Calculations on Si2Se3 [R-3] with r2SCAN+rVV10 yield a formation energy of -0.4 eV per atom. Calculations on rhombohedral Cu2Co3O5 [R3m, rhombohedral] with r2SCAN+U yield a G-modulus of 63 GPa and a Young's modulus of 169 GPa. With r2SCAN meta-GGA, we obtain for orthorhombic Y2MgPdO5 [Pca2_1, orthorhombic] a formation energy of -2.9 eV per atom. With r2SCAN meta-GGA, we obtain for monoclinic Rb4MoS5 [P2_1, monoclinic] a total magnetic moment per atom of 0.0 μ_B/atom. With a learned potential, on a structure that the potential relaxed and DFT didn't, we obtain for monoclinic Tl2YAuS3 [P2_1/m, monoclinic] a mean atomic volume of the structure optimised with a machine-learned potential and not with DFT of 25.50 Å3/atom, a formation energy from a machine-learning potential on its own relaxed structure without DFT relaxation of -0.949 eV per atom and a ΔE_MLIP vs. competing phases (MLIP-relaxed, not DFT-relaxed) of 105 meV/atom. Calculations on tetragonal Ba8MgCr2TiRu4O24 [P4/mmm, tetragonal] with r2SCAN meta-GGA yield a cell volume per atom of 13 Å3/atom. Calculations on Ca3SnO4 [R3m] with r2SCAN meta-GGA yield a total magnetic moment per atom of 0.0 μ_B/atom. With r2SCANh, we obtain for monoclinic NaTlRhMo2O3(PO4)3 [P2_1/m, monoclinic] (remark: the magnetic order is undecided) a largest atomic magnetic moment of 0.44 Bohr magnetons, a saturation magnetic polarisation Js of 0.08 T and an energy of the lowest non-ferromagnetic order relative to the ferromagnetic state of 0.0 meV per magnetic atom.